Simulation summary

trigonal Sc2GaF9 (space group No. 164), -1.2% strain applied along the [0001] axis by BEEF-vdW (remark: doubtful) -> mean electron effective mass 4.65 electron masses